Computed values

crystal  symmetry  system  functional  κ-weighted median phonon group velocity for transport along the least conductive direction [km s⁻¹]  τ_median of heat carriers along the axis of smallest κ [ps]
NaCrSe2  R-3m  at 300 K  r2SCAN  1.1  5.9
PtSnS₄  P2/m  T/K = 600  r2SCAN+rVV10  1.2  39
CaSnIrO₆  P3̄1c  T/K = 300  r2SCAN  1.5  17
W3MoSe4S4  P3m1  at 600 K  r2SCAN+rVV10  1.3  100